PET-MAD-S 1.6 (machine-learned potential) gives ordered TiSi0.5Ge0.5 [Pm, no. 6] a highest Γ-point phonon frequency of the simulation cell of 387.3 cm-1 and a formation energy referenced to the Cmcm phases of TiSi and TiGe of 13.93 meV atom⁻¹.
HSE06+D3 gives Hf3TeSe2H3I3 [Cm, no. 8] a highest Γ-point phonon frequency of the simulation cell of 1115 cm-1 and a formation energy referenced to the R3m phases of HfTeHI and HfSeHI of 1.401 meV atom⁻¹.
SevenNet-l3i5 (machine-learned potential) gives Ti3Fe2Ga3 [P-62m, no. 189] a highest Γ-point phonon frequency of the simulation cell of 295.0 cm-1.
SevenNet-l3i5 (machine-learned potential) gives Ti3ZnIn2 [P4/mmm, no. 123] a highest Γ-point phonon frequency of the simulation cell of 240.8 cm-1.
PET-MAD-S 1.6 (machine-learned potential) predicts that YScAl2Ge2 [Pm, no. 6] has a highest Γ-point phonon frequency of the simulation cell of 336.9 cm-1 and a formation energy referenced to the Cmcm phases of ScAlGe and YAlGe of 16.16 meV atom⁻¹.
PBEsol gives LaYCu2O6 [R32, no. 155] a highest Γ-point phonon frequency of the simulation cell of 600.1 cm-1.
PET-OMat-S (machine-learned potential) predicts that SrAu2ZnAl2 [C2/m, no. 12] has a highest Γ-point phonon frequency of the simulation cell of 282.1 cm-1.
HSE06 predicts that Cu2InBTe2Se2 [P1, no. 1] has a highest Γ-point phonon frequency of the simulation cell of 545.2 cm-1 and a formation energy referenced to the I-4 phases of Cu2InBSe4 and Cu2InBTe4 of 14.25 meV atom⁻¹.
PET-MAD-S 1.6 (machine-learned potential) gives TaPbSe2 [P-6m2, no. 187] a highest Γ-point phonon frequency of the simulation cell of 253.6 cm-1.
HSE06 predicts that ordered In0.25Al0.75P0.5Sb0.25As0.25 [Amm2, no. 38] has a highest Γ-point phonon frequency of the simulation cell of 392.8 cm-1 and a formation energy referenced to the Amm2 phases of InAl3P2As2 and InAl3P2Sb2 of 31.77 meV atom⁻¹.
MACE-MPA-0 (machine-learned potential) gives CaLa2Co2 [P2/m, no. 10] (remark: doubtful: it relaxed to a cell whose proportions differ from the given one's by over 8%) a highest Γ-point phonon frequency of the simulation cell of 192.3 cm-1.
LDA gives chalcopyrite CdGeAs2 [I-42d] a highest Γ-point phonon frequency of the simulation cell of 264.2 cm-1.
PET-OMat-S (machine-learned potential) gives Ti2CrN [P-3m1, no. 164] (with the lattice vectors of Hf2CrN) a highest Γ-point phonon frequency of the simulation cell of 564.1 cm-1.
BEEF-vdW predicts that Au2HgSiSe4 [I-42m, no. 121] has a highest Γ-point phonon frequency of the simulation cell of 355.1 cm-1.
r2SCAN+D3(BJ) predicts that Sn2TeSe4S2 [C2] has a highest Γ-point phonon frequency of the simulation cell of 293.6 cm-1 and a formation energy referenced to the P-31m phases of Sn2TeS6 and Sn2TeSe6 of 3.097 meV atom⁻¹.
r2SCAN gives La2VAsO8 [I-4m2, no. 119] a highest Γ-point phonon frequency of the simulation cell of 885.3 cm-1 and a formation energy referenced to the I41/amd phases of LaVO4 and LaAsO4 of -0.493 meV atom⁻¹.